Calculated properties

monoclinic W2Mo2S7Se [Pm] by rev-vdW-DF2 (remark: doubtful: the k-points may have missed a band edge, or a crossing of bands) => calculated Eg 0.78 eV
monoclinic lithium hafnate (Li2HfO3) [C2/m], +2% biaxial strain in the (001) plane by HSE06@PBE => calculated lowest direct band-gap energy E_dir 6.570 eV
orthorhombic WAl [Cmmm] by PET-OMat-S (machine-learned potential) => heat of formation 0.02 eV atom⁻¹
monoclinic Fe4PtNi3 [C2/m] by DFT-PBE => net magnetization 1.60 μ_B/atom
tetragonal LiAg3 [I4/mmm], +1% biaxial strain in the (001) plane by SevenNet-0 (machine-learned potential) => strain energy per atom 0.440 meV/atom, mean in-plane normal stress in the tension-positive convention 0.383 GPa
FeRhO4, sheet, on the lattice of FeCoO4 by DFT (LDA) => WF 7.70 eV
monoclinic Mo2S3Se [P2_1/m] by GW (G0W0@PBE) => calculated lowest direct band-gap energy E_dir 1.615 eV
hexagonal LaYH6O6 [P-6], +2.4% biaxial strain in the (0001) plane by MS2 => calculated Eg 4.03 eV
tetragonal Al2NP [P-4m2], +1.6% biaxial strain in the (110) plane by PET-OMAD-S (machine-learned potential) => V/N 15.0 Å^3/atom
α-cristobalite silica [P4_12_12], +2% uniaxial strain along [001], other dimensions held by DFT-PBEsol => average nearest-neighbour interatomic distance 1.619 angstrom, shortest O nearest-neighbour distance 1.619 angstrom, maximum distance from O to its first-shell neighbors 1.620 angstrom
D023 hafnium trialuminide [I4/mmm], +3% biaxial strain in the (110) plane by DFT-PBE => calculated Eg 0.00 eV [observed: unstrained HfAl3 (I4/mmm): band gap 0 eV (metallic, no gap)]
orthorhombic Li2MnCl4 [Fmmm] by DFT (LDA) => net magnetization 0.00 μ_B/atom
monoclinic Sc3InN4 [P2_1/m], -1.5% uniaxial strain along [100] by SCAN => electron band mass 0.48 m₀
trigonal CdHgZn2S4 [P3m1], +1% biaxial strain in the (10-10) plane by DFT-PBEsol => softest optical mode frequency at q = 0 (negative if unstable) 30.17 cm⁻¹
Ba3CdF8 [Pm] by SevenNet-l3i5 (machine-learned potential) => heat of formation -3.45 eV atom⁻¹
hexagonal SiGe [P-6m2], +1% uniaxial strain along [11-20] by DFT-PBEsol => softest optical mode frequency at q = 0 (negative if unstable) 65.16 cm⁻¹